formula; space group; case; theory; remark; result
MgS; R3m; -; DD-RSH-CAM; -; calculated smallest direct gap 5.388 eV
RbCrF6; R-3; -; HSEsol; -; lowest optical phonon at the zone centre (negative if imaginary) -142.3 cm⁻¹
Hf4CoSi; I422; -; WC; doubtful: it includes the strain energy of another functional's geometry; formation energy -0.5 eV/atom
TaPt8; I4/mmm; ε_[100] = +0.8%, uniaxial; PET-OMat-S (machine-learned potential); without LO-TO splitting; highest zone-center phonon 170 cm-1
PtAu3; Pmmm; -; MACE-MPA-0 (machine-learned potential); -; volume 17 Å³/atom
Ti4S5Te3; P3m1; -; BEEF-vdW; -; formation energy -1.1 eV/atom
Na5CuO4; C2/m; -; r2SCAN+D3(BJ); without LO-TO splitting; highest zone-center phonon 542 cm-1
CaPd2P2; P4/mmm; -; HSE; -; volume 17 Å³/atom